Calculated properties

Crystal & Case & Functional & Remark & Result \\
\hline
aqueous-phase oxidation of Si(GeH₃)₃-GeH₃ (a cluster representing SiGe) at the Si-Ge bond by the HO₂⁻ ion & 3 further explicit waters, etchant at 1 mol/L, multistep oxidation & ωB97M-V/SMD//B3LYP-D4 & this method missed its lab check; ωB97M-V's barriers for Ge and SiGe are far above those from measured etch rates & maximum Gibbs energy rise from the reactants or any minimum to a later transition state at 25 °C 71.1 kJ/mol; log10 of the Eyring rate constant per bond (s⁻¹) at 25 °C and 1 M etchant 0.3; base-10 logarithm of the second-order rate constant per bond in L/(mol·s) from the Eyring equation at 25 °C and infinite dilution 0.3 \\
wet-chemical Si-H bond oxidation by aqueous H₂O₂ in a SiH(GeH₃)₂-H cluster representing SiGe & 3 further explicit waters, etchant at 1 mol/L, multistep oxidation & ωB97M-V/SMD//B3LYP-D4 & this method missed its lab check & maximum Gibbs energy rise from the reactants or any minimum to a later transition state at 25 °C 145.5 kJ/mol; log10 of the Eyring rate constant per bond (s⁻¹) at 25 °C and 1 M etchant -12.7; base-10 logarithm of the second-order rate constant per bond in L/(mol·s) from the Eyring equation at 25 °C and infinite dilution -12.7 \\
H₃PO₄-induced splitting of the Si–N bond in a water-solvated silicon nitride cluster (Si(OH)F₂-NHSiH₃) & 3 further explicit waters, etchant at 1 mol/L, associative path & ωB97M-V/SMD//B3LYP-D4 & this method missed its lab check; ωB97M-V's Si-N barriers are far below those from measured etch rates & maximum Gibbs energy rise from the reactants or any minimum to a later transition state at 25 °C 32.7 kJ/mol; log10 of the Eyring rate constant per bond (s⁻¹) at 25 °C and 1 M etchant 7.1; base-10 logarithm of the second-order rate constant per bond in L/(mol·s) from the Eyring equation at 25 °C and infinite dilution 7.1 \\
water attack facilitated by HF(aq) on the SiN_x model cluster Si(NH₂)₂F-NHSiH₃ with rupture of the Si–N bond & 3 further explicit waters, etchant at 1 mol/L, an alternative to the lowest path found, associative path & ωB97M-V/C-PCM//B3LYP-D4 & this method missed its lab check; ωB97M-V's Si-N barriers are far below those from measured etch rates & maximum Gibbs energy rise from the reactants or any minimum to a later transition state at 25 °C 41.4 kJ/mol \\
Ga-O bond breaking by HF(aq) plus H₃O⁺(aq) in Ga₂O₃ modeled as a Ga(OH)F(H₂O)-OGa(OH)₂(H₂O) cluster & 3 further explicit waters, etchant at 1 mol/L, its parts already together, a path on which the metal first binds the new group & PBE0-D3(BJ)/SMD//B3LYP-D4 & this method missed its lab check; the metal has fewer neighbors than in many solids, so may react far more easily than its film; the metal may hold too few waters; ωB97M-V's barriers on metals are below measured ones; forms with a further bridge, which can be much lower, were left out & maximum Gibbs energy rise from the reactants or any minimum to a later transition state at 25 °C 38.9 kJ/mol; log10 of the pseudo-first-order Eyring rate constant per bond in s⁻¹ at 25 °C and 1 mol/L preassociated etchant 6.0 \\
HF-induced splitting of the Si–N bond in a water-solvated silicon nitride cluster (Si(NH₂)₂(OH)-NH₂) & 3 further explicit waters, etchant at 1 mol/L, an alternative to the lowest path found, associative path & ωB97M-V/SMD//B3LYP-D4 & this method missed its lab check; ωB97M-V's Si-N barriers are far below those from measured etch rates & maximum Gibbs energy rise from the reactants or any minimum to a later transition state at 25 °C 20.0 kJ/mol \\
the aqueous cleavage of the Si-N bond of SiF3-NHSiH3 (a cluster model of silicon nitride) by F⁻ & 1 further explicit water, etchant at 1 mol/L, an alternative to the lowest path found, associative path & ωB97M-V/C-PCM//B3LYP-D4 & this method missed its lab check; with so few waters the separated reactants lie too high, so the etchant seems too reactive; ωB97M-V's Si-N barriers are far below those from measured etch rates & maximum Gibbs energy rise from the reactants or any minimum to a later transition state at 25 °C 83.7 kJ/mol \\
water attack facilitated by HF(aq) on the SiN_x model cluster Si(NH₂)₃-N(SiH₃)₂ with rupture of the Si–N bond & 3 further explicit waters, etchant at 1 mol/L, associative path & ωB97M-V/SMD//B3LYP-D4 & this method missed its lab check; probably overstates the barrier, as another protonated group would leave first; ωB97M-V's Si-N barriers are far below those from measured etch rates & maximum Gibbs energy rise from the reactants or any minimum to a later transition state at 25 °C 91.7 kJ/mol; log10 of the Eyring rate constant per bond (s⁻¹) at 25 °C and 1 M etchant -3.3 \\